| Formula | Space group | System | Theory | Remark | Result |
|---|---|---|---|---|---|
| cubic tin disulfide (SnS₂) | No. 205 | - | PBEsol | - | volume 20.8 Å³ per atom |
| tetragonal Zr₄HfCN₄ | No. 107 | O(N) (site 2 of 4), 1 in 20 | SevenNet-0 (machine-learned potential) | - | substitution energy -1.54 eV |
| MnPdTe2 | R3m | - | rVV10 | - | net magnetic moment 0.89 μB per atom |
| trigonal Ga₂Mn₂Si(0001) surface | No. 164 | 10.0 Å film | PBEsol | - | surface energy 1.77 J/m² |
| hexagonal AuTa₄SiC₂ | No. 187 | - | SOGGA | doubtful: it includes the strain energy of another functional's geometry | formation energy -0.55 eV per atom |
| rhombohedral TaSe₂H | No. 160 | sheet, 1 layer | LAK | - | calculated band gap 2.93 eV |
| tetragonal PtRh₃(110) surface | No. 123 | 7.6 Å film | PBEsol | - | density of states within about 0.2 eV of the Fermi level 1.710 states/eV per atom |
| hexagonal ordered ScTe₀.₅Se₀.₅(112̄0) surface | No. 187 | 3.9 Å film | PBEsol | - | surface energy 0.59 J/m² |
| monoclinic MgSrC₄ | No. 12 | - | r²SCAN+D4 | doubtful: it includes the strain energy of another functional's geometry | formation energy 0.03 eV per atom |
| tetragonal Nb₅S₄ | No. 87 | - | MS-B86bl | doubtful: it includes the strain energy of another functional's geometry | formation energy -0.84 eV per atom |
| tetragonal AuNiTi₂ | No. 99 | - | PBEsol | - | formation energy -0.40 eV per atom |
| monoclinic AgPt₂Se₄ | No. 10 | V(Pt)⁰ (site 2 of 3), 28-atom cell, from the pure elements | LAK | doubtful: it includes the strain energy of another functional's geometry | formation energy 2.36 eV |
| cubic Ag₂YLa(110) surface | No. 225 | 5.2 Å film | PET-MAD-S 1.6 (machine-learned potential) | - | surface energy 0.87 J/m² |
| orthorhombic CoFe₂Mn(110) surface | No. 25 | 10.2 Å film | PBEsol | doubtful | spin polarisation near the Fermi level 13.14 % |
| tetragonal SnScBa₂O₆ | No. 123 | - | HSE06 | - | calculated band gap 0.00 eV |
| tetragonal Cr₈V(100) surface | No. 139 | 17.0 Å film | LDA | doubtful: it includes the strain energy of another functional's geometry | surface energy 4.42 J/m² |